Computed values

gallium(III) nitride, Al_Ga-Mn_Ga complex, charge +1, spin 3/2, about C1 symmetry, nucleus: Ga with 4 N at 1.94 to 2.00 Å, 3.2 Å from the atom with the most spin by DD-PBE0 on HSE06 geometries → quadrupole coupling eQVzz/h of ⁶⁹Ga 16.5 MHz, net spin on the atom (in its Voronoi cell) 0.010 electrons
β-Ga2O3 in C2/m, F on O's site next to Li on Ga's site, charge +2, spin 3/2, on the Ga site with 4 O at a mean 1.84 Å and the O site with 4 Ga at a mean 2.01 Å, about Cs symmetry, nucleus: Ga with 6 O at 1.93 to 2.06 Å, 2.02 Å from the atom with the most spin, mean of 2 alike by DD-PBE0 on HSE06 geometries (remark: the ground state is unsure) → quadrupole coupling eQVzz/h of ⁶⁹Ga 13.1 MHz, net spin on the atom (in its Voronoi cell) -0.007 electrons